Computed values

## AlSc in Pm-3m, cubic
PBEsol on rescaled r2SCAN geometries results
remark: not checked against measurements
bulk ballistic conductance per area at 300 K (along [001]): 0.372 ×10¹⁵ S/m²